DFT results

bare Co(0001), surface Co atom (bonded to 9 Co, and to N of the adsorbate; 0.4 Å above the adsorbate-free surface's top heavy atom) beside intact adsorbed SiMe3(NMe2), coverage 1.19 per nm² | r2SCAN on r2SCAN+rVV10 geometries | Bader charge of Co (ground state): 0.16 e | Bader charge of Co (with the core hole, counting its charge): 0.05 e | local spin moment of Co (ground state): 1.89 μB | local spin moment of Co (with the core hole): 0.59 μB
Si-terminated bare CoSi$_2$(111) surface (outermost trilayer Si-Co-Si), surface Co atom (bonded to 7 Si, and to C of the adsorbate; 0.4 Å below the adsorbate-free surface's top heavy atom) beside intact adsorbed CF2, at a coverage of 0.91/nm² | r2SCAN on r2SCAN+rVV10 geometries (remark: at best metastable, as a reacted form is lower) | Bader charge of Co (ground state): -0.73 e | Bader charge of Co (with the core hole, counting its charge): -0.53 e